Simulation summary

transition-state theory on rev-vdW-DF2//r2SCAN+rVV10 predicts that the reaction [C4H9O3P]H* + RuCp2 → [C4H9O3P]Ru(C5H5)* + CpH (RuCp2 = bis(cyclopentadienyl)ruthenium) at a full inhibitor layer of butylphosphonic acid (bound by BuPO3H2 + OH* → PC4H10O3* + H2O; 0.7 per nm²) on methyl-functionalized amorphous SiO2 (model of SiOCH) with 2.8 Si-CH3/nm² and 1.4 OH/nm² (1.45 nm² slab cell, gas phase at 10 Pa) (remark: not checked against measurements; one patch of a glass that a learned potential made; the slab may have a lower form; with estimated vibrations) has an E_a(from adsorbed state, 250 °C) in the Arrhenius rate law of 1.93 eV, a log10 k_fwd (k_fwd in s⁻¹, adsorbed reactant) at 250 °C of -6.6, a lg(k_rev/s⁻¹), T = 250 °C of 5.7, an E_A (Arrhenius) for volatile product desorption at 250 °C of 1.18 eV, a base-10 logarithm of the product desorption rate constant in s⁻¹ at 250 °C of 7.3 and a log10 of the fraction of impinging molecules that react at 250 °C of -17.6.